formula  space group  method  remark  ω<sub>max</sub>(Γ) [cm-1]
La2Mg6SiGe  Amm2  PET-OMat-S (machine-learned potential)  without LO-TO splitting  337